Calculated properties

crystal & symmetry & method & result \\
\hline
LiCoP$_{2}$O$_{7}$ & P2$_{1}$, #4 & HSE06 hybrid DFT & calculated least direct gap 2.90 eV \\
Sr$_{2}$AgGa$_{2}$ & C2/m, #12 & r2SCAN meta-GGA & plasma frequency 2.58 eV; rms Fermi velocity 3.90 ×10⁵ m/s; resistivity times mean free path 30.6 ×10⁻¹⁶ Ω m²; lowest plasma frequency 1.86 eV; highest plasma frequency 3.29 eV; resistivity times mean free path along best axis 18.6 ×10⁻¹⁶ Ω m² \\
Ti$_{3}$Mn$_{2}$In & P4/mmm, #123 & r2SCAN meta-GGA & energy of formation -0.17 eV per atom \\
LaRuPtGe$_{2}$ & P4/nmm, #129 & r2SCAN meta-GGA & interband ε2 (0.5 eV) 27; interband ε2 (0.75 eV) 40; interband ε2 (1 eV) 41; interband ε2 (1.25 eV) 27; interband ε2 (1.5 eV) 23; interband ε2 (2 eV) 18 \\
La$_{2}$Pd$_{2}$SbP & P$\bar{6}$m2, #187 & r2SCAN meta-GGA & mean Bader basin volume (La) 21.8 Å³; mean Bader basin volume (Pd) 22.4 Å³; mean Bader basin volume (Sb) 28.1 Å³; mean Bader basin volume (P) 24.1 Å³ \\
Fr$_{2}$HfS$_{3}$ & Cmcm, #63 & r2SCAN+rVV10 & energy above hull 0.0 meV/atom; density 5.86 g/cm³; formation energy with spin-orbit coupling -1.737 eV/atom \\
YInBr$_{4}$ & C2/m, #12 & r2SCAN+rVV10 & mean Bader basin volume (Y) 14.8 Å³; mean Bader basin volume (In) 32.1 Å³; mean Bader basin volume (Br) 38.8 Å³ \\
Tb3Fe5O12 & Ia-3d & r2SCAN+U & mean electron mass 1.10 electron masses \\